Computed values

Within HSE, URuAl5 [P4/mmm] (remark: not the ground state) is found to have a near-Fermi-level density of states (DOS, window half-width ≈ 0.2 eV) of 0.434 states/eV per atom, a spin polarisation in the vicinity of the Fermi level of 17.75 % and a largest local magnetic moment (spin contribution) of 1.964 μ_B. Within GGA-PBEsol, CaSrCrSnO6 [F-43m] is found to have a near-Fermi-level density of states (DOS, window half-width ≈ 0.2 eV) of 0.416 states/eV per atom, a spin polarisation in the vicinity of the Fermi level of 100 % and a largest local magnetic moment (spin contribution) of 1.890 μ_B. Sc5In3 [Cmmm] was studied in r2SCAN-L, where its near-Fermi-level density of states (DOS, window half-width ≈ 0.2 eV) equals 1.258 states/eV per atom. Within DFT-LDA, MnPtZn2 [I4/mmm] (at 3 GPa) is found to have a near-Fermi-level density of states (DOS, window half-width ≈ 0.2 eV) of 0.503 states/eV per atom, a Fermi velocity averaged over the Fermi surface of 4.033 10⁵ m/s, a spin polarisation in the vicinity of the Fermi level of -54.30 % and a largest local magnetic moment (spin contribution) of 3.349 μ_B. SrCu [P63/mmc] was studied in PBEsol+D3(BJ), where its near-Fermi-level density of states (DOS, window half-width ≈ 0.2 eV) equals 0.559 states/eV per atom. ordered Sn0.5Ge1.5C3 [I-4m2] was studied in TPSS, where its near-Fermi-level density of states (DOS, window half-width ≈ 0.2 eV) equals 0.107 states/eV per atom. UFe3B2 [P6/mmm] (+1.5% biaxial strain parallel to (0001)) was studied in PBEsol+SOC, where its near-Fermi-level density of states (DOS, window half-width ≈ 0.2 eV) equals 0.696 states/eV per atom, its E_strained − E_unstrained equals 7.221 meV/atom and its avg. in-plane stress (+ = tension) equals 7.511 GPa. As measured, CoFe (Pm-3m) has an ordered moment of 2.9 μB (for Fe, ordered alloy, neutron diffraction and magnetometer). CoFe [Cmme] was studied in revTPSS, where its near-Fermi-level density of states (DOS, window half-width ≈ 0.2 eV) equals 0.907 states/eV per atom, its Fermi velocity averaged over the Fermi surface equals 3.227 10⁵ m/s, its spin polarisation in the vicinity of the Fermi level equals -60.11 % and its largest local magnetic moment (spin contribution) equals 2.460 μ_B. Within LAK, Al2GaSb2As [I4mm] is found to have a near-Fermi-level density of states (DOS, window half-width ≈ 0.2 eV) of 0.477 states/eV per atom. Be2SnPbAs4 [I-4] (at 4 GPa) was studied in GGA-PBEsol, where its near-Fermi-level density of states (DOS, window half-width ≈ 0.2 eV) equals 0.032 states/eV per atom. ZrRuSb [P31m] was studied in GGA-PBEsol, where its near-Fermi-level density of states (DOS, window half-width ≈ 0.2 eV) equals 0.495 states/eV per atom. Within v2-sregTM, K2N2Cl [C2/m] (+2.25% [100] uniaxial strain) is found to have a near-Fermi-level density of states (DOS, window half-width ≈ 0.2 eV) of 0.538 states/eV per atom.